DFT results

The (112) face of tetragonal Y$_2$MgAu$_6$ [I4/mmm] was studied in r2SCAN meta-GGA, where its surface energy equals 0.97 J/m².
The (230) face of orthorhombic MgIn$_2$SnN$_4$ [Pmn2$_1$] was studied in r2SCAN meta-GGA, where its surface energy equals 1.55 J/m².